Calculated properties

Within DFT-r2SCAN, the (10-10) surface of PtCu4Ga (P-3m1) (14.4 Å film) is found to have a vacuum work function of 4.82 eV.

TaNb2Ge6(001) surface (C222, orthorhombic) (film thickness 20.2 Å) was studied in BEEF-vdW, where its vacuum work function equals 4.46 eV.

CaAg4ZnGa2 (R-3m) was studied in DFT-r2SCAN (remark: doubtful: it includes the strain energy of another functional's geometry), where its formation energy from the elements equals -0.12 eV/atom.

Within DFT-PBEsol, Al substituting for Co in Ac2CoSnO6 (C2/m) (1 in 4) (remark: not the ground state) is found to have a total spin moment m_s of the cell of 8 μB and a maximum site-projected spin moment of 2.291 μB.